First-principles data

Formula & Method & Result \\
\hline
monoclinic fergusonite LuNbO$_4$ & r²SCAN & modulus of elasticity in shear 65 GPa; Young's modulus E 172 GPa \\
trigonal Si$_3$N$_4$ (10$\bar{1}$0) with a MgTiO$_3$ (01$\bar{1}$2) overlayer & r2SCAN+rVV10 with HSE06 band edges & hole barrier from MgTiO$_3$ into Si$_3$N$_4$ -2.19 eV; electron barrier from Si$_3$N$_4$ into MgTiO$_3$ -3.07 eV \\